formula & symmetry & system & method & remark & result \\
\hline
TiPt3Al5 & Imm2 & +1% uniaxial strain along [100] & PBEsol+DMFT & - & largest paramagnetic-state d-shell local moment at long times 0.187 μ_B; max. d-shell μ_inst 1.588 μ_B; effective mass enhancement 1.083 \\
TaW5Mo4 & P4/mmm, tetragonal & +3% biaxial strain in the (001) plane & DFT-r2SCAN & - & reflectivity at 589 nm 57.55 %; refractive index n (λ = 589 nm) 3.810; refractive index n (λ = 193 nm) 1.097 \\
copper niobium sulfide (Cu3NbS4) & I-42m, tetragonal & - & DFT-PBEsol & - & bulk modulus 91 GPa \\
Ti12HfIn3 & Imm2, orthorhombic & - & DFT-r2SCAN & - & volume per atom 18.2 Å³/atom \\
Mo12IrPt3 & Fm-3, cubic & - & DFT-PBEsol & - & theoretical energy gap 0.00 eV \\
Co5Pd4 & I4/mmm, tetragonal & - & PET-OMat-S (machine-learned potential) & - & softest optical mode frequency at q = 0 (negative if unstable) 98.04 1/cm \\
Tl5AuO2Se & P4/mmm, tetragonal & - & WC & doubtful: it includes the strain energy of another functional's geometry & E_f -0.19 eV per atom \\
Ti3S4Se2 & P3m1, trigonal & - & rev-vdW-DF2 & - & theoretical energy gap 0.00 eV \\